At the r2SCAN+rVV10 level, wurtzite AlN with 16.7% Mg and 16.7% Si on the cation sublattice ((0001) film, -3% epitaxial strain, one Al₃₂Mg₈Si₈N₄₈ SQS supercell) (remark: not checked against measurements) shows a static dielectric constant perpendicular to c at fixed strain of 7.63 and a κ_33 (static, fixed strain) of 8.94. According to r2SCAN+rVV10, yttrium-doped wurtzite Al₀.₆₇Sc₀.₃₃N (4.17% of cation sites) (unstressed, disorder represented by a single Al₃₀Sc₁₆Y₂N₄₈ quasirandom cell) has a static dielectric constant perpendicular to c at fixed strain of 9.75 and a κ_33 (static, fixed strain) of 13.58. At the DFT (r2SCAN) level, wurtzite GaN with 33.3% Mg and 16.7% Nb on the cation sublattice (unstressed, disorder represented by a single Ga₂₄Mg₁₆Nb₈N₄₈ quasirandom cell) (remark: not checked against measurements) shows a static dielectric constant perpendicular to c at fixed strain of 11.24 and a κ_33 (static, fixed strain) of 13.40. According to r2SCAN+rVV10, yttrium-doped wurtzite AlN (16.7% of cation sites) ((0001) film, -3% epitaxial strain, one Al₄₀Y₈N₄₈ SQS supercell) (remark: not checked against measurements) has a static dielectric constant perpendicular to c at fixed strain of 8.95 and a κ_33 (static, fixed strain) of 10.56. At the r2SCAN+rVV10 level, wurtzite AlN with oxygen substituted on 12.5% of anion sites and a compensating cation-vacancy concentration of 4.17% of cation sites (Al₄₆N₄₂O₆ supercell, cell shape and volume relaxed to zero stress) shows a static dielectric constant perpendicular to c at fixed strain of 7.36 and a κ_33 (static, fixed strain) of 9.51. At the DFT (LDA) level, gadolinium-doped wurtzite Ga₀.₇₅Sc₀.₂₅N (16.7% of cation sites) (unstressed, disorder represented by a single Ga₂₈Sc₁₂Gd₈N₄₈ quasirandom cell) (remark: not checked against measurements) shows a static dielectric constant perpendicular to c at fixed strain of 12.01 and a κ_33 (static, fixed strain) of 15.99. At the DFT-PBEsol level, wurtzite Al0.75Sc0.25N with Si on 8.33% of the cation sites and C on 8.33% of the anion sites (stress-free, one quasi-random Al32Sc12Si4C4N44 cell) shows a static dielectric constant perpendicular to c at fixed strain of 10.05 and a κ_33 (static, fixed strain) of 13.84. At the hybrid DFT (HSE06) level, wurtzite-type Al₀.₆₇Sc₀.₃₃N doped with magnesium on 2.08% of the cation sites and oxygen on 2.08% of the anion sites (unstressed, disorder represented by a single Al₃₁Sc₁₆MgN₄₇O quasirandom cell) shows a static dielectric constant perpendicular to c at fixed strain of 9.19 and a κ_33 (static, fixed strain) of 12.92. At the DFT (LDA) level, wurtzite AlN with Mg on 16.7% of the cation sites and Ta on 8.33% of the cation sites ((0001) film at -3% biaxial strain, one quasi-random Al36Mg8Ta4N48 cell) (remark: not checked against measurements) shows a static dielectric constant perpendicular to c at fixed strain of 8.57 and a κ_33 (static, fixed strain) of 10.03. At the DFT (r2SCAN) level, beryllium-doped wurtzite ZnO (41.7% of cation sites) (unstressed, disorder represented by a single Zn₂₈Be₂₀O₄₈ quasirandom cell) (remark: not checked against measurements) shows a static dielectric constant perpendicular to c at fixed strain of 9.11 and a κ_33 (static, fixed strain) of 9.52. According to DFT (r2SCAN), boron-doped wurtzite Al₀.₇₅Sc₀.₂₅N (8.33% of cation sites) ((0001) film, -3% epitaxial strain, one Al₃₂Sc₁₂B₄N₄₈ SQS supercell) (remark: not checked against measurements) has a static dielectric constant perpendicular to c at fixed strain of 9.82 and a κ_33 (static, fixed strain) of 11.11. According to DFT (r2SCAN), wurtzite Al₀.₆₇Sc₀.₃₃N with substitutional Zn on 18.8% of cations, charge-compensated by N vacancies on 6.25% of the N sublattice (unstressed, disorder represented by a single Al₂₃Sc₁₆Zn₉N₄₅ quasirandom cell) has a static dielectric constant perpendicular to c at fixed strain of 9.67 and a κ_33 (static, fixed strain) of 14.65. At the DFT (r2SCAN) level, w-AlN with 6.25% Hf and 2.08% compensating vacancies on the cation sublattice (unstressed, disorder represented by a single Al₄₄Hf₃N₄₈ quasirandom cell) shows a static dielectric constant perpendicular to c at fixed strain of 8.27 and a κ_33 (static, fixed strain) of 10.02. At the r2SCAN+rVV10 level, yttrium-doped wurtzite AlN (33.3% of cation sites) ((0001) film, -3% epitaxial strain, one Al₃₂Y₁₆N₄₈ SQS supercell) (remark: not checked against measurements) shows a static dielectric constant perpendicular to c at fixed strain of 10.51 and a κ_33 (static, fixed strain) of 12.21. At the DFT (r2SCAN) level, indium-doped wurtzite AlN, 25% of cation sites, column-ordered along the c direction (Al₃₆In₁₂N₄₈ supercell, cell shape and volume relaxed to zero stress) shows a static dielectric constant perpendicular to c at fixed strain of 8.79 and a κ_33 (static, fixed strain) of 10.20. At the DFT-PBEsol level, beryllium-doped wurtzite ZnO (8.33% of cation sites) ((0001) film, +2% epitaxial strain, one Zn₄₄Be₄O₄₈ SQS supercell) (remark: not checked against measurements) shows a static dielectric constant perpendicular to c at fixed strain of 10.16 and a κ_33 (static, fixed strain) of 11.03. At the DFT (r2SCAN) level, wurtzite AlN with Zn on 8.33% of the cation sites and Si on 8.33% of the cation sites ((0001) film at -1% biaxial strain, one quasi-random Al40Zn4Si4N48 cell) (remark: not checked against measurements) shows a static dielectric constant perpendicular to c at fixed strain of 7.98 and a κ_33 (static, fixed strain) of 9.40. At the r2SCAN+rVV10 level, wurtzite Al0.67Sc0.33N with Zn on 12.5% of the cation sites and compensating vacancies on 4.17% of the N sites (stress-free, one quasi-random Al26Sc16Zn6N46 cell) shows a static dielectric constant perpendicular to c at fixed strain of 10.06 and a κ_33 (static, fixed strain) of 14.68. At the DFT-PBEsol level, wurtzite AlN with 16.7% Ca and 16.7% Ti on the cation sublattice ((0001) film, -2% epitaxial strain, one Al₃₂Ca₈Ti₈N₄₈ SQS supercell) (remark: not checked against measurements) shows a static dielectric constant perpendicular to c at fixed strain of 10.62 and a κ_33 (static, fixed strain) of 12.97. According to DFT (r2SCAN), scandium-doped wurtzite AlN (16.7% of cation sites) ((0001) film, +3% epitaxial strain, one Al₄₀Sc₈N₄₈ SQS supercell) (remark: not checked against measurements) has a static dielectric constant perpendicular to c at fixed strain of 9.18 and a κ_33 (static, fixed strain) of 12.50. According to DFT (LDA), wurtzite AlN with substitutional Zn on 18.8% of cations, charge-compensated by N vacancies on 6.25% of the N sublattice (unstressed, disorder represented by a single Al₃₉Zn₉N₄₅ quasirandom cell) has a static dielectric constant perpendicular to c at fixed strain of 8.29 and a κ_33 (static, fixed strain) of 10.11. According to DFT (r2SCAN), wurtzite Zn0.67Mg0.33O with uncompensated vacancies on 2.08% of the O sites (stress-free, one quasi-random Zn32Mg16O47 cell) (remark: not checked against measurements) has a static dielectric constant perpendicular to c at fixed strain of 7.72 and a κ_33 (static, fixed strain) of 8.66. According to DFT (r2SCAN), wurtzite AlN with 12.5% Mg and 4.17% Mo on the cation sublattice (unstressed, disorder represented by a single Al₄₀Mg₆Mo₂N₄₈ quasirandom cell) has a static dielectric constant perpendicular to c at fixed strain of 8.84 and a κ_33 (static, fixed strain) of 11.33. At the DFT (LDA) level, wurtzite Al₀.₇₅Sc₀.₂₅N with 8.33% Mg and 8.33% Zr on the cation sublattice (unstressed, disorder represented by a single Al₂₈Sc₁₂Zr₄Mg₄N₄₈ quasirandom cell) shows a static dielectric constant perpendicular to c at fixed strain of 10.11 and a κ_33 (static, fixed strain) of 15.29.